a Si vacancy near the interface of HfO2/SiO2 on Si(110) (6.5 Å into the Si from interface 4, the lower (110) face of Si against SiO2, at a site bonded to 4 Si) was studied in HSE06 hybrid DFT (remark: one site in one model; this method missed its lab check), where its 29Si isotropic hyperfine interaction at the main spin-bearing atom, charge state -1 equals -386.9 MHz. Within HSE06 hybrid DFT, an O vacancy with added 2 H near the interface of SiO2 on the polar faces of 4H-SiC (a-SiO$_2$, 0.7 Å from interface 2 with the C-terminated (000-1) face of 4H-SiC) (remark: one site in one model; the passivant doesn't stay bonded at the defect; its depth differs with its charge; this method missed its lab check) is found to have a 29Si isotropic hyperfine interaction at the main spin-bearing atom, charge state +1 of -1175.9 MHz.